Simulation summary

1. amorphous Ga-Zn-O with Ga:Zn = 5:1, H on metal at an O vacancy holding one H (charge +1): DFT-r2SCAN (remark: such values missed their lab check, which had only other elements; a learned potential made the glass; some sites include a lasting rearrangement of the glass) ²H quadrupole coupling constant magnitude C_Q averaged over the 3 sites where the ²H bonds to 1 Ga and 1 Zn 0.081 MHz
2. reaction SiF<sub>3</sub>(CH<sub>2</sub>CH<sub>3</sub>) + HF → CH<sub>3</sub>(CH<sub>3</sub>) + SiF<sub>4</sub> in aqueous solution, undissociated molecules at 1 mol/L in pure water, no explicit solvent: ωB97M-V/SMD//B3LYP-D4 (remark: checked against only a few measurements; the continuum hydrates HF too weakly) free energy of reaction ΔG<sub>r</sub> (T = 25 °C) -101.2 kJ/mol, ΔE<sub>rxn</sub> (electronic) -98.8 kJ/mol